DFT results

monoclinic CuLiO₂ in C2/m
functional: r²SCAN
compression modulus: 92 GPa

cubic BeCu in Pm3̄m
functional: r²SCAN
compression modulus: 156 GPa

hexagonal ErInNi in P6̄2m
functional: r²SCAN
compression modulus: 98 GPa

GaInO₃ II
functional: r²SCAN
compression modulus: 198 GPa

monoclinic Hf₃O₈Sr₂ in C2/m
functional: r2SCAN+rVV10
compression modulus: 122 GPa

monoclinic Al₁₂O₂₄Se₂Sr₇Zr in Cm
functional: r²SCAN
compression modulus: 80 GPa

hexagonal LiPPr in P6₃/mmc
functional: r2SCAN+rVV10
compression modulus: 75 GPa

TiPt7 in Fm-3m
functional: r²SCAN
compression modulus: 263 GPa

cubic LaO₆Tl₃ in Ia3̄
functional: r²SCAN
compression modulus: 108 GPa

LiMgCuAl in F-43m
functional: r²SCAN
compression modulus: 71 GPa

orthorhombic Bi₂La₅Si₂ in Cmce
functional: r2SCAN+rVV10
compression modulus: 57 GPa

monoclinic BPd₄ in C2/c
functional: r²SCAN
compression modulus: 170 GPa

orthorhombic BrN₂Nd₃Se in Pnma
functional: r2SCAN+D4
compression modulus: 47 GPa

rock-salt PZr
functional: r²SCAN
compression modulus: 142 GPa

trigonal MgP₂Zn₂ in P3̄m1
functional: r²SCAN
compression modulus: 80 GPa

orthorhombic AsSSc₃ in Pnma
functional: r²SCAN
compression modulus: 97 GPa

LiCuMnO4 in Imma
functional: r²SCAN
compression modulus: 138 GPa

triclinic Ca₁₆MnO₄₈V₁₅ in P1̄
functional: r2SCAN+U
compression modulus: 190 GPa

orthorhombic O₂₀Sn₇Ti₃ in Cmmm
functional: r²SCAN
compression modulus: 216 GPa

triclinic BiInO₈Ta₂ in P1̄
functional: r²SCAN
compression modulus: 147 GPa

trigonal CdMg₂Te₃ in P3m1
functional: r2SCAN+rVV10
compression modulus: 40 GPa

orthorhombic GeHfPt in Pnma
functional: r²SCAN
compression modulus: 190 GPa

TmPtCuSi2 in P4/nmm
functional: r²SCAN
compression modulus: 147 GPa

monoclinic C₃Mo₂Nb₂ in C2/m
functional: r²SCAN
compression modulus: 228 GPa